crystal  symmetry  system  functional  remark  ΔE_sub [eV]
C₅Si₃Ti₂  Imm2  point defect N_C (next to 4 Si), 1 in 25  HSE06  doubtful: it includes the strain energy of another functional's geometry  -1.45
NiPY  P6₃/mmc  point defect Co_Ni, 1 in 12  HSE06  -  1.29
purple gold (AuAl₂)  -  point defect Sb_Al, 1 in 16  SCAN  doubtful: it includes the strain energy of another functional's geometry  1.47
FeCo3Ga4  P4/mmm  Si substituting for Ga (next to 4 Co and 4 Fe), 1 in 16  r2SCAN  doubtful  -0.16
pyrochlore lanthanum stannate  -  point defect Nb_Sn, 1 in 8  r2SCAN  -  -2.46
Rh₃W  P6₃/mmc  point defect Ta_W, 1 in 6  HSE06  -  -1.75
Nb₂ReSe₈W  Pmm2  point defect Ta_Re, 1 in 4  r2SCAN  doubtful: it includes the strain energy of another functional's geometry  -3.39
CdI2-type SiS2  P-3m1  Rh substituting for Si, 1 in 9  rVV10  -  0.13